Calculated properties

- w-aluminium nitride, Zn_{Al}-Zr_{Al} associate, charge +1, spin 1/2, about Cs symmetry, nucleus: Zr with 5 N at 2.03 to 2.93 Å, part of the defect, 4.98 Å from the atom with the most spin: r²SCAN on HSE06 geometries e²qQ/h (⁹¹Zr) -14.8 MHz, net unpaired spin inside the atomic Voronoi polyhedron 0.004 electrons
- metathesis reaction In(CH3)3 + TiCl4 → In(CH3)2Cl + Ti(CH3)Cl3 in the gas phase: transition-state theory with Eckart tunneling on PW6B95-D3(BJ)//ωB97X-D3(BJ) (remark: not checked against measurements; part of the path wasn't followed, so the barrier may be higher; overstated, as the saddle lies below the reactants) log10(k∞/cm³ molecule⁻¹ s⁻¹) at 100 °C -15.5, log10(k∞/cm³ molecule⁻¹ s⁻¹) at 200 °C -15.4, log10(k∞/cm³ molecule⁻¹ s⁻¹) at 300 °C -15.4, log10(k∞/cm³ molecule⁻¹ s⁻¹) at 400 °C -15.3
- β-Si3N4(0001), bare and reconstructed, recoil ejection of Si from the surface, kick 50° from the outward normal at a random open azimuth to the Si atom, which has 3 Si-N bonds to the surface and lies 0.66 Å below the highest atom, 1.50 nm² cell at 0 K, one trajectory after a recoil of 22.33 eV, the departing fragment being the kicked atoms with any ligands that hung on them, less any that have broken away: r²SCAN molecular dynamics force pulling the departing fragment back at t = 6.87 fs -0.80 eV/Å, force pulling the departing fragment back at t = 13.76 fs -0.09 eV/Å, force pulling the departing fragment back at t = 19.99 fs 2.55 eV/Å, force pulling the departing fragment back at t = 26.7 fs 4.04 eV/Å, force pulling the departing fragment back at t = 34.34 fs 4.84 eV/Å, force pulling the departing fragment back at t = 45.14 fs 4.84 eV/Å
- wurtzite ZnO in P63mc, Cu on Zn's site next to a vacancy of O, charge 0, spin 1/2, about Cs symmetry, nucleus: Cu with 3 O at 1.91 to 1.95 Å, part of the defect and with the most spin: hybrid DFT (HSE06) (remark: transition-metal guests' couplings missed their lab check; this charge is never the stable one; much of the isotropic part may be the PAW potential's error; the orbital term is left out, and may be large) Fermi contact contribution to the ⁶³Cu hyperfine coupling -233 MHz